Simulation summary

Calculations on Mo(CH3C(CH2)(CH3)N)((CH3)3CN)(N(CH3)2)2 adsorbed on Mo(110) with r²SCAN+rVV10//rev-vdW-DF2 (remark: the same calculation in rev-vdW-DF2 missed its lab check; some starts fell apart, so it may be short-lived) yield a formation energy (against Mo(s), CH4(g), NH3(g) and H2(g)) of 7.03 eV.